{"formula": "Pt3Ni4Ge4", "sg": "P3m1, #156", "case": "Pd_Pt (14-fold site), 1 in 9", "xc": "HSEsol", "density of states within about 0.4 eV of the Fermi energy [states/eV per atom]": 0.310}
{"formula": "Ca3La5Se8", "sg": "R-3m", "case": "neutral Ca vacancy, 32-atom cell", "xc": "r2SCAN meta-GGA", "density of states within about 0.4 eV of the Fermi energy [states/eV per atom]": 0.432}
{"formula": "ScNbSi", "sg": "I4/mmm, #139", "case": "(100) facet, 3.8 Å film", "xc": "HSE06 hybrid DFT", "vacuum work function [eV]": 3.40}
{"formula": "Pt2SSe2Te", "sg": "Pm", "case": "P substituting for Te (site 2 of 2), 1 in 4", "xc": "rVV10", "density of states within about 0.4 eV of the Fermi energy [states/eV per atom]": 0.270}
{"formula": "YZnGa5", "sg": "P4/mmm, #123", "case": "V_Zn⁰, 28-atom cell", "xc": "r2SCAN meta-GGA", "density of states within about 0.4 eV of the Fermi energy [states/eV per atom]": 0.323}
{"formula": "W3Se2Te4", "sg": "P-6m2, #187", "case": "Sb_Se, 1 in 8", "xc": "DFT-LDA", "remark": "doubtful: it includes the strain energy of another functional's geometry", "ΔE_sub [eV]": 1.78}
{"formula": "Y4InSnC2", "sg": "P-6m2, #187", "case": "(11-20) facet, 8.9 Å film", "xc": "vdW-DF2", "vacuum work function [eV]": 2.55}
{"formula": "ZrIrGa2", "sg": "Cmcm", "xc": "r²SCAN+rVV10", "atomic volume [A^3/atom]": 16.5}
{"formula": "Ca2Cu3O5", "sg": "Cmmm, #65", "case": "(100) facet, 7.7 Å film", "xc": "DFT (PBEsol)", "calculated E_gap [eV]": 0.00}
{"formula": "rutile TiO2", "sg": "P42/mnm", "case": "Li substituting for Ti, 1 in 16", "xc": "DFT (PBEsol)", "ΔE_sub [eV]": 9.26}
{"formula": "Y2Sc5InN8", "sg": "C2/m, #12", "case": "Lu_Y, 1 in 6", "xc": "r2SCAN meta-GGA", "lattice constant a [Å]": 10.84, "length of lattice vector b [Å]": 3.274, "c [Å]": 11.29, "doped-site bond distance d_avg, averaged over the 6 nearest neighbours [Å]": 2.336, "change in cell volume per atom [%]": -0.466}
{"formula": "HfCoSi3", "sg": "Cmmm, #65", "xc": "SevenNet-l3i5 (machine-learned potential)", "enthalpy of formation [eV/atom]": -0.59}
{"formula": "Ni5GaSe8", "sg": "I-4m2", "case": "neutral Ni vacancy (6-fold site), 28-atom cell", "xc": "r2SCAN meta-GGA", "average nearest-neighbor outward relaxation at the defect site [Å]": -0.021, "largest host-atom relaxation distance [Å]": 0.216}
{"formula": "Hf2SSe3", "sg": "P2/m, #10", "case": "nanosheet, 1 layer", "xc": "PET-OMat-S+D3(BJ) (machine-learned potential)", "energy of cleavage [J m⁻²]": 0.41}
{"formula": "CrRh3", "sg": "P-6m2, #187", "case": "(11-20) facet, 5.3 Å film", "xc": "HSE06 hybrid DFT", "remark": "doubtful: it includes the strain energy of another functional's geometry", "surface energy γ [J m⁻²]": 2.72}
{"formula": "laitakarite (Bi4Se3)", "case": "W_Bi (3-fold site), 1 in 16", "xc": "r²SCAN+rVV10", "total magnetization of the cell [μ_B]": 3, "largest on-site spin moment [μ_B]": 2.155}
{"formula": "NbMo8", "sg": "I4/mmm", "case": "(110) surface, 20.0 Å film", "xc": "r2SCAN meta-GGA", "vacuum work function [eV]": 4.57}
{"formula": "RbNdS2", "sg": "R-3m, #166", "case": "(11-20) facet, 4.1 Å film", "xc": "DFT (PBEsol)", "nearest-neighbor distance averaged over all atoms [Å]": 2.786, "slab thickness between the outermost nuclei [Å]": 2.459, "shortest interatomic distance [Å]": 2.629}
{"formula": "Ti3Ta3Si4", "sg": "C2, #5", "case": "Ti_Ta⁰ (6-fold site), 30-atom cell, from the pure elements", "xc": "SG4", "remark": "doubtful: it includes the strain energy of another functional's geometry", "ΔEf [eV]": -0.28}
{"formula": "LaIrSiN", "sg": "P4/nmm, #129", "case": "O_N, 1 in 8", "xc": "r2SCAN meta-GGA", "density of states within about 0.4 eV of the Fermi energy [states/eV per atom]": 0.291}
{"formula": "Cd5Se2Te3", "sg": "Cm, #8", "case": "I_Se, 1 in 6", "xc": "r²SCAN+SOC", "remark": "doubtful: it includes the strain energy of another functional's geometry", "ΔE_sub [eV]": 1.19}
{"formula": "Ti6VSb2", "sg": "P-62m, #189", "case": "Pb_Sb, 1 in 6", "xc": "r2SCAN meta-GGA", "lattice constant a [Å]": 7.307, "c [Å]": 3.514, "doped-site bond distance d_avg, averaged over the 9 nearest neighbours [Å]": 2.898, "change in cell volume per atom [%]": 0.733}
{"formula": "BaMgAu2", "sg": "R-3m, #166", "case": "(11-20) facet, 14.1 Å film", "xc": "BEEF-vdW", "calculated E_gap [eV]": 0.00}
{"formula": "ZnBF5", "sg": "C2/c", "case": "Ga substituting for Zn, 1 in 4", "xc": "DFT (PBEsol)", "total magnetization of the cell [μ_B]": 1, "largest on-site spin moment [μ_B]": 0.278}